Calculated properties

According to r²SCAN, Al3InAsBi3 in No. 25 has a highest Γ-point phonon frequency of the simulation cell of 323.3 cm-1 and an Al4AsBi3–In4AsBi3 mixing energy (Pmm2 endmembers as reference) of 6.193 meV atom⁻¹. According to DFT-LDA, SeTe2 in No. 1 ((001) in-plane biaxial strain of -0.5%) has an average volume per atom of 28.6 Å³/atom. According to r²SCAN, BaSnSeTe in No. 25 has an average electron effective mass of 0.43 m_e. At the PET-OMat-S (machine-learned potential) level, MgHfAsP in No. 10 shows a bulk modulus of 83 GPa.